Computed values

Q: What does DFT-r2SCAN give for ZnSO4·H2O (space group C2/c) (remark: without LO-TO splitting)?
A: The highest zone-center phonon is 3303 cm⁻¹.

Q: What does DFT-HSE06 give for As$_2$SSe$_2$ (space group R$\bar{3}$m)?
A: The electronic permittivity is 21.6, the refractive index is 4.65, the birefringence is 1.755, the reflectance below the gap is 0.417 and the electronic polarisability is 23.1 Å³ per formula unit.
When As2SSe2 (amorphous) is measured, the refractive index is 2.7 (at 1550 nm).